{"compound": "Zr6AlSnC2", "space_group": "#225", "method": "SOGGA", "average volume per atom [Å3/atom]": 18.1}